First-principles data

compound; symmetry; theory; lowest optical phonon at Γ (negative if imaginary) by r2SCAN [cm⁻¹]; highest phonon at Γ without the LO shift by r2SCAN [cm⁻¹]; lowest phonon among the waves that double the cell (negative if imaginary) by r2SCAN [cm⁻¹]; most imaginary phonon (negative, or 0 if there is none) by r2SCAN [cm⁻¹]; top of the phonon spectrum by r2SCAN [cm⁻¹]; mean phonon frequency by r2SCAN [cm⁻¹]
LiMo₃N₄; R3m; r2SCAN, harmonic; 95; 733; 36; 0; 733; 407